{"compound": "Bi4Ti3O12", "space_group": "Aea2", "method": "MPB, on r2SCAN with the gap of HSE06", "smallest distance between the centers of two waveguides for 633 nm light [nm]": 744}